Simulation summary

r²SCAN run on La8Ir3PdAu4 (R-3m), Vac_{Ir} (q = 0), 32-atom cell, from the pure elements finished: defect formation enthalpy ΔHf = 1.8 eV
MACE-MPA-0 (machine-learned potential) run on Ga7P2As2Sb3 (Cm), Vac_{Sb} (q = 0) (site 1 of 3), 42-atom cell, from the pure elements finished: defect formation enthalpy ΔHf = 1.5 eV
r²SCAN run on HfCrPt6 (P4/mmm), Vac_{Pt} (q = 0) (next to 2 Cr, 2 Hf and 8 Pt), 32-atom cell, from the pure elements finished: defect formation enthalpy ΔHf = 1.9 eV
r²SCAN+rVV10 run on TlGeVCl6 (P312), Li_{i} (q = 0), 27-atom cell, from the pure elements (remark: doubtful: it includes the strain energy of another functional's geometry) finished: defect formation enthalpy ΔHf = -2.7 eV
PET-MAD-S 1.6 (machine-learned potential) run on HgGeF6 (R-3), neutral Ge-on-Hg antisite, 32-atom cell, from the pure elements finished: defect formation enthalpy ΔHf = -1.2 eV
DFT-LDA run on Zn2Ga2Al3 (P-1), Vac_{Ga} (q = 0), 28-atom cell, from the pure elements (remark: doubtful: it includes the strain energy of another functional's geometry) finished: defect formation enthalpy ΔHf = 0.4 eV
r²SCAN run on Ni2ZnAl2 (P-3m1), Vac_{Al} (q = 0), 30-atom cell, from the pure elements finished: defect formation enthalpy ΔHf = 3.3 eV
DFT-LDA run on AcBr2I (Cmcm), neutral Br vacancy, 24-atom cell, from the pure elements (remark: doubtful: it includes the strain energy of another functional's geometry) finished: defect formation enthalpy ΔHf = 4.2 eV
r²SCAN run on Zn2SnSi2O8 (C2/m), neutral Zn-on-Si antisite, 26-atom cell, from the pure elements finished: defect formation enthalpy ΔHf = 6.2 eV
r²SCAN+D4 run on Ba3Se2Po (P-3m1), H_{i} (q = 0), 24-atom cell, from the pure elements finished: defect formation enthalpy ΔHf = 1.6 eV
HSE run on In4Ga3AlAs8 (Pm), In_{Ga} (q = 0) (site 1 of 3), 32-atom cell, from the pure elements (remark: doubtful: it includes the strain energy of another functional's geometry) finished: defect formation enthalpy ΔHf = 0.3 eV
SevenNet-l3i5+D3(BJ) (machine-learned potential) run on NaCaIrH6 (F-43m), neutral Ir-on-Na antisite, 72-atom cell, from the pure elements finished: defect formation enthalpy ΔHf = 3.7 eV
WC run on Fe3Co2Pt3Ni4 (Pm), Vac_{Pt} (q = 0) (next to 3 Co, 4 Fe, 1 Ni and 4 Pt), 24-atom cell, from the pure elements (remark: doubtful: it includes the strain energy of another functional's geometry) finished: defect formation enthalpy ΔHf = 2.1 eV
r²SCAN run on ordered CdS0.5Se0.5 (I41/amd), Vac_{Se} (q = 0), 32-atom cell, from the pure elements finished: defect formation enthalpy ΔHf = 2.5 eV
SOGGA run on Mg2CuAs2O8 (P-1), neutral Mg vacancy, 26-atom cell, from the pure elements (remark: doubtful: it includes the strain energy of another functional's geometry) finished: defect formation enthalpy ΔHf = 7.8 eV
HSE run on Mg2HfTiN4 (P2/m), neutral Mg vacancy (site 1 of 2), 32-atom cell, from the pure elements (remark: doubtful: it includes the strain energy of another functional's geometry) finished: defect formation enthalpy ΔHf = 6.3 eV
r²SCAN+D3(BJ) run on germanium carbide (P2/m), Vac_{Ge} (q = 0) (site 2 of 2), 32-atom cell, Ge-rich (remark: doubtful: the cell, or its vacuum, may be too small for this result) finished: defect formation enthalpy ΔHf = 2.8 eV
HSE run on V3W2Al (P4/mmm), W_{Al} (q = 0), 24-atom cell, from the pure elements (remark: doubtful: it includes the strain energy of another functional's geometry) finished: defect formation enthalpy ΔHf = 0.6 eV
HSE run on Pb5CdSe3Te3 (P1), neutral Te-on-Pb antisite (next to 5 Se and 1 Te), 24-atom cell, from the pure elements (remark: doubtful: it includes the strain energy of another functional's geometry) finished: defect formation enthalpy ΔHf = 1.8 eV
MACE-MPA-0 (machine-learned potential) run on ordered Sn0.375Si0.125Ge0.5 (Amm2), Ge_{Si} (q = 0), 32-atom cell, from the pure elements finished: defect formation enthalpy ΔHf = -0.1 eV
HSE run on ScInAl (P-6m2), Vac_{Al} (q = 0), 36-atom cell, from the pure elements (remark: doubtful: it includes the strain energy of another functional's geometry) finished: defect formation enthalpy ΔHf = 0.4 eV
PET-OMAD-S+D3(BJ) (machine-learned potential) run on Ba3In2O5Se (P4/mmm), Cu_{i} (q = 0), 33-atom cell, from the pure elements finished: defect formation enthalpy ΔHf = 1.6 eV
r²SCAN+D3(BJ) run on CsTiTe2 (C2/c), Vac_{Ti} (q = 0), 32-atom cell, from the pure elements (remark: doubtful: it includes the strain energy of another functional's geometry) finished: defect formation enthalpy ΔHf = 2.5 eV
HSE run on Mn2FePt2Ni7 (Cmmm), neutral Ni vacancy (next to 2 Fe, 2 Mn and 8 Ni), 24-atom cell, from the pure elements (remark: doubtful: it includes the strain energy of another functional's geometry) finished: defect formation enthalpy ΔHf = 2.3 eV